Computed values

formula  space group  case  functional  work function [eV]
tetragonal intermetallic Ir4CuAl5  P4/mmm  (110) surface plane, thickness t = 8.4 Å  r2SCAN+SOC  5.03
tetragonal intermetallic Pt2Cu  I4/mmm  (001) surface plane, thickness t = 22.3 Å  SCAN+rVV10  5.93
tetragonal intermetallic SrZrPt2  P4/mmm  (110) surface plane, thickness t = 12.0 Å  PBEsol  3.04
rhombohedral barium strontium rhodium germanide BaSrRhGe  R3m  (11-20) surface plane, thickness t = 4.3 Å  r2SCAN+SOC  2.53
hexagonal molybdenum ruthenium germanide MoRuGe  P-6m2  (11-20) surface plane, thickness t = 4.2 Å  HSE06  4.50
intermetallic In6GaBi2  -  film, in (001) orientation,, thickness: approx. 8 Å, indexing: ordered cell, substitution: Hg for outermost In  AM05  3.80
monoclinic hafnium tantalum nickel silicide HfTaNiSi2  C2/m  (010) surface plane, thickness t = 7.6 Å  HSE06  4.42
Y5GeTe4  -  film, in (001) orientation,, roughly 9 Å in thickness, outermost Y sites occupied by Sc  r2SCAN  3.41